Simulation summary

crystal; symmetry; theory; result
Cu2GaF6; Pnnm; r²SCAN+U; "occupation n_3d per Cu atom 9.5; occupied Cu 3d band center relative to the valence band maximum -2.84 eV; occupation n_4s per Ga atom 0.4; occupied Ga 4s band center relative to the valence band maximum -9.18 eV; occupation n_4p per Ga atom 0.5; occupied Ga 4p band center relative to the valence band maximum -7.28 eV"
La4FeSi; P-1; r2SCAN; "La 5d contribution to N(EF) in states per eV per La atom 0.93; La 4f contribution to N(EF) in states per eV per La atom 0.097; Fe 3d contribution to N(EF) in states per eV per Fe atom 0.57; Si 3p contribution to N(EF) in states per eV per Si atom 0.25"
V5Mn4Ir; P4/mmm; r2SCAN; "saturation magnetic polarisation Js 0.006 T; spin polarisation at the Fermi level 1 %"
Ca2Ru2Ga2C; C2/m; r2SCAN; "11 component of the elastic stiffness tensor in Voigt notation 151 GPa; 12 component of the elastic stiffness tensor in Voigt notation 34.5 GPa; 13 component of the elastic stiffness tensor in Voigt notation 51.0 GPa; 22 component of the elastic stiffness tensor in Voigt notation 110 GPa; 23 component of the elastic stiffness tensor in Voigt notation 73.0 GPa; 33 component of the elastic stiffness tensor in Voigt notation 112 GPa"